Calculated properties

Task: estimate the r²SCAN result for NaScP2S6 (No. 43).
Answer: VB1–VB2 splitting 0.00 eV

Task: estimate the r2SCAN+rVV10 result for BSeF (No. 156).
Answer: VB1–VB2 splitting 0.00 eV

Task: estimate the r2SCAN+rVV10 result for Cs3Al2Bi3 (P21/m).
Answer: VB1–VB2 splitting 0.03 eV

Q: What does r2SCAN+rVV10 give for RbTl2NbBr8 (No. 10)?
A: The VB1–VB2 splitting is 0.52 eV.

Q: What does r2SCAN+rVV10 give for RbAuPo2 (P4/mbm)?
A: The VB1–VB2 splitting is 0.00 eV.

Q: What does r2SCAN+rVV10 give for AsTeAt (P3m1)?
A: The VB1–VB2 splitting is 0.36 eV.

Q: What does r2SCAN+rVV10 give for CsAgCl4 (No. 15)?
A: The VB1–VB2 splitting is 0.00 eV.

Q: What does r2SCAN+rVV10 give for CHN5O2 (No. 4)?
A: The VB1–VB2 splitting is 0.00 eV.

Q: What does r2SCAN+rVV10 give for C23H22O5 (No. 1)?
A: The VB1–VB2 splitting is 0.19 eV.

Task: estimate the r2SCAN+rVV10 result for Sc(OH)Br2·5H2O (No. 2).
Answer: VB1–VB2 splitting 0.20 eV

Q: What does r²SCAN give for α-NaFeO2-type SrHfN2?
A: The VB1–VB2 splitting is 0.00 eV.

Task: estimate the r2SCAN+rVV10 result for Pb2PdBr6 (No. 14).
Answer: VB1–VB2 splitting 0.14 eV

Task: estimate the r²SCAN result for PrTmS3 (No. 11).
Answer: VB1–VB2 splitting 0.05 eV

Q: What does r²SCAN give for Sr2UO5 (No. 14)?
A: The VB1–VB2 splitting is 0.00 eV.

Task: estimate the r²SCAN result for Li3AuSe2 (No. 72).
Answer: VB1–VB2 splitting 0.24 eV

Task: estimate the r2SCAN+rVV10 result for C16H15BrCl3NO2 (P-1).
Answer: VB1–VB2 splitting 0.04 eV